Q: What does ωB97M-V/C-PCM//B3LYP-D4 give for Si nitride Si-N scission by HF (Si(NH2)2F-NHSiH3 cluster, aqueous phase) (no further explicit waters, etchant at 1 mol/L, associative path) (remark: this method missed its lab check; the change with temperature is unreliable; probably overstates the barrier, as another protonated group would leave first; ωB97M-V's Si-N barriers are far below those from measured etch rates)?
A: The lg(k/s⁻¹) per bond from Eyring theory at 80 °C and c(etchant) = 1 mol/L is -5.8.

Q: What does PBE0-D3(BJ)//ωB97X-D3(BJ) give for the gas-phase ion-pair formation e⁻ + GeMeF3 → GeMeF2⁺ + F⁻ + e⁻ (remark: not checked against measurements)?
A: The thermochemical reaction threshold ΔE(0 K) is 10.41 eV.

Task: estimate the rev-vdW-DF2//r2SCAN+rVV10 result for the reaction AlCl* + F* + HCl(g) → AlCl2* + HF(g) at a top Al atom (originally bonded to 4 F and 2 O) on AlOF in the amorphous phase (rebuilt surface structure, A_cell = 1.39 nm²) (remark: not checked against measurements; a state may be metastable; one site of one small amorphous model).
Answer: reaction energy of the ligand's uptake 0.45 eV

Q: What does HSE06//r2SCAN+rVV10 give for the removal of one surface atom as SiF4(g) on Si(110):H, one H on each top Si atom, after substituting F for 9.6 H per nm² (surface area of 1.25 nm² per cell) (remark: not checked against measurements; an upper bound)?
A: The minimum removal energy over the sites sampled, any ligands coming from the surface is 2.77 eV.